{"formula": "Ti₄CuN₂", "sg": "Cmcm, #63", "case": "(011) facet", "xc": "r2SCAN", "specific surface energy [J m⁻²]": 2.3}